Computed values

DFT-r2SCAN run on amorphous gallium-zinc oxide (1:1 Ga:Zn), Zn atom (bonded to 4 O; 3.78 Å from the defect) at interstitial H (charge +1; as a hydroxyl; nearest metals Ga at 2.4 Å, Zn at 2.5 Å, Ga at 2.6 Å, Zn at 3.1 Å and Zn at 3.1 Å) (remark: such values missed their lab check; a learned potential made the glass; includes a lasting rearrangement of the glass) finished: C_Q (e²qQ/h) of ⁶⁷Zn = 23.6 MHz, EFG asymmetry parameter η = 0.24